HSE06 run on 4H-SiC, B-Cl pair (B_C–Cl_C), 4H polytype, charge -1, spin 1/2, on the hexagonal site of C and the quasi-cubic site of C, about C1 symmetry, nucleus: Si with 4 C at 1.88 to 1.90 Å and 1 Si at 2.65 Å, 2.65 Å from the atom with the most spin finished: net unpaired spin inside the atomic Voronoi polyhedron = 0.058 electrons, s contribution to the site's PAW-sphere spin magnetisation = 0.003 electrons, local p-channel spin population (PAW-sphere projection) = 0.002 electrons, integrated d spin density inside the atomic PAW sphere = 0.014 electrons
PBEsol on HSE06 geometries run on diamond-cubic Ge, Au on a lattice site (Au_Ge), at the measured lattice, charge 0, spin 1/2, about Cs symmetry, nucleus: Ge with 4 Ge at 2.43 to 2.46 Å, 4.73 Å from the atom with the most spin, mean of 2 alike (remark: sensitive to the k-mesh) finished: net unpaired spin inside the atomic Voronoi polyhedron = 0.015 electrons
DD-PBE0 on HSE06 geometries run on HfSiO4 [I41/amd], La-vacancy pair (La_Hf–v_O), charge 0, spin 1/2, about Cs symmetry, nucleus: Hf with 7 O at 2.04 to 2.25 Å, 3.16 Å from the atom with the most spin (remark: this charge is never the stable one) finished: net unpaired spin inside the atomic Voronoi polyhedron = 0.040 electrons
DD-PBE0 on HSE06 geometries run on ferroelectric orthorhombic HfO2, W atom occupying a Hf lattice site (W_Hf), charge -3, spin 1/2, about C1 symmetry, nucleus: Hf with 7 O at 2.04 to 2.51 Å, 2.94 Å from the atom with the most spin (remark: the electron may be partly the host's own) finished: net unpaired spin inside the atomic Voronoi polyhedron = -0.017 electrons
r2SCAN on HSE06 geometries run on monoclinic ZrO2 [P21/c], Os on Zr's site, charge -3, spin 1/2, about C1 symmetry, nucleus: Zr with 7 O at 2.06 to 2.22 Å, 3.55 Å from the atom with the most spin (remark: this charge is never the stable one) finished: net unpaired spin inside the atomic Voronoi polyhedron = 0.004 electrons
r2SCAN on HSE06 geometries run on β-Ga2O3 [C2/m], Au atom occupying a Ga lattice site (Au_Ga), charge +1, spin 1/2, on the Ga site with 6 O at a mean 2.00 Å, about C1 symmetry, nucleus: Au with 6 O at 1.99 to 2.25 Å, part of the defect and with the most spin finished: net unpaired spin inside the atomic Voronoi polyhedron = 0.389 electrons
r2SCAN on HSE06 geometries run on rutile SnO2, N-N pair (N_O–N_O), charge +2, spin 1, about C1 symmetry, nucleus: Sn with 5 O at 2.01 to 2.08 Å and 1 N at 2.24 Å, 2.93 Å from the atom with the most spin finished: net unpaired spin inside the atomic Voronoi polyhedron = 0.042 electrons
r2SCAN on HSE06 geometries run on cubic diamond (C), Au on a lattice site (Au_C), charge +2, spin 1/2, about C3v symmetry, nucleus: C with 4 C at 1.52 to 1.54 Å, 5.46 Å from the atom with the most spin, mean of 3 alike finished: net unpaired spin inside the atomic Voronoi polyhedron = 0.010 electrons
r2SCAN on HSE06 geometries run on wurtzite AlN [P63mc], Li on Al's site next to Y on Al's site, charge -1, spin 1/2, about Cs symmetry, nucleus: N with 3 Al at 1.82 to 1.84 Å and 1 Li at 1.95 Å, 3.08 Å from the atom with the most spin, mean of 2 alike finished: net unpaired spin inside the atomic Voronoi polyhedron = 0.083 electrons
PBEsol on HSE06 geometries run on zinc-blende Si0.5Ge0.5, Mn atom occupying a Si lattice site (Mn_Si), an ordered alloy, charge 0, spin 3/2, about C3v symmetry, nucleus: Si with 4 Ge at 2.40 Å, 7.84 Å from the atom with the most spin, mean of 6 alike (remark: may be spin-contaminated; sensitive to the k-mesh) finished: net unpaired spin inside the atomic Voronoi polyhedron = -0.009 electrons
PBEsol on HSE06 geometries run on ZrSiO4 [I41/amd], O vacancy defect (v_O), charge +1, spin 1/2, about Cs symmetry, nucleus: Si with 3 O at 1.61 Å, with the most spin (remark: this charge is never the stable one) finished: net unpaired spin inside the atomic Voronoi polyhedron = 0.481 electrons
r2SCAN on HSE06 geometries run on zinc-blende InP [F-43m], C-P pair (C_P–P_In), charge 0, spin 1/2, about Cs symmetry, nucleus: P with 1 P at 2.37 Å and 3 In at 2.60 to 2.67 Å, 3.8 Å from the atom with the most spin, mean of 2 alike finished: net unpaired spin inside the atomic Voronoi polyhedron = 0.086 electrons
DD-PBE0 on HSE06 geometries run on cubic Y2O3 [Ia-3], Al on Y's site next to Zr on Y's site, charge 0, spin 1/2, on the Y site with 6 O at a mean 2.28 Å and the Y site with 6 O at a mean 2.28 Å, about C1 symmetry, nucleus: Y with 6 O at 2.24 to 2.42 Å, with the most spin finished: net unpaired spin inside the atomic Voronoi polyhedron = 0.200 electrons
HSE06 run on diamond cubic Si [Fd-3m], Pt on Si's site next to S on Si's site, charge +1, spin 1/2, about C1 symmetry, nucleus: Si with 4 Si at 2.35 to 2.36 Å, 5.94 Å from the atom with the most spin finished: net unpaired spin inside the atomic Voronoi polyhedron = 0.033 electrons, s contribution to the site's PAW-sphere spin magnetisation = 0.003 electrons, local p-channel spin population (PAW-sphere projection) = 0.013 electrons, integrated d spin density inside the atomic PAW sphere = 0.001 electrons
HSE06 run on hexagonal La2O3 [P-3m1], Y-vacancy pair (Y_La–v_O), charge +1, spin 1/2, on the O site with 6 La at a mean 2.73 Å, about Cs symmetry, nucleus: Y with 6 O at 2.19 to 2.61 Å, part of the defect, 3.97 Å from the atom with the most spin finished: net unpaired spin inside the atomic Voronoi polyhedron = 0.106 electrons, s contribution to the site's PAW-sphere spin magnetisation = 0.004 electrons, local p-channel spin population (PAW-sphere projection) = 0.017 electrons, integrated d spin density inside the atomic PAW sphere = 0.024 electrons, f component of the site's PAW-sphere spin magnetisation = 0.002 electrons
r2SCAN on HSE06 geometries run on alpha-quartz SiO2 [P3221], S on O's site next to interstitial O, charge +1, spin 1/2, about C1 symmetry, nucleus: Si with 3 O at 1.57 to 1.59 Å and 1 S at 2.17 Å, 2.17 Å from the atom with the most spin finished: net unpaired spin inside the atomic Voronoi polyhedron = 0.000 electrons
DD-PBE0 on HSE06 geometries run on ordered Hf0.5Zr0.5O2 [Pc], Ga-W pair (Ga_Hf–W_Hf), polar orthorhombic phase, Hf and Zr in alternate (001) planes, charge -1, spin 1, about C1 symmetry, nucleus: Zr with 7 O at 2.02 to 2.31 Å, 3.41 Å from the atom with the most spin finished: net unpaired spin inside the atomic Voronoi polyhedron = 0.005 electrons
PBEsol on HSE06 geometries run on zinc-blende GaP, Si-vacancy pair (Si_Ga–v_P), charge +1, spin 1/2, about Cs symmetry, nucleus: P with 1 Si at 2.29 Å and 3 Ga at 2.39 Å, 2.29 Å from the atom with the most spin, mean of 2 alike (remark: this charge is never the stable one) finished: net unpaired spin inside the atomic Voronoi polyhedron = 0.049 electrons